Computed values

Ba₅SrPbSnO₂ in P4/mmm | PBE0 (remark: doubtful: it includes the strain energy of another functional's geometry) | ΔE_mix vs. P4/mmm Sr₆PbSnO₂ and P4/mmm Ba₆PbSnO₂: 4.739 meV/atom